Computed values

formula & symmetry & functional & remark & magnetic moment [μB per atom] \\
\hline
Mg3Al2N4 & C2/c & DFT-r2SCAN & - & 0.0 \\
monoclinic Ir$_4$La$_8$Sr & #12 & DFT-r2SCAN & - & 0.0 \\
orthorhombic Hf$_3$CAs & #63 & DFT-r2SCAN & - & 0.0 \\
K2SeO4 & Pnma & r²SCAN+rVV10 & - & 0.0 \\
monoclinic MgSn$_7$S$_8$C$_8$N$_8$F$_8$ & #8 & HSE06+D3 & - & 0.0 \\
Nb2CuSi2 & Immm & DFT-r2SCAN & - & 0.0 \\
rhombohedral Sb2Te3 & R-3m & r²SCAN+rVV10 & - & 0.0 \\
orthorhombic Al$_2$Zr & #65 & DFT-r2SCAN & - & 0.0 \\
triclinic Hf$_8$SiC$_{15}$N$_{32}$ & #1 & r²SCANh & - & 0.0 \\
cubic CaKF$_3$ & - & DFT-r2SCAN & - & 0.0 \\
rhombohedral Sc$_4$C$_2$Se & #166 & DFT-r2SCAN & the magnetic order is undecided & 0.1 \\
Pb2SiSe4 & P21/c & DFT-r2SCAN & - & 0.0 \\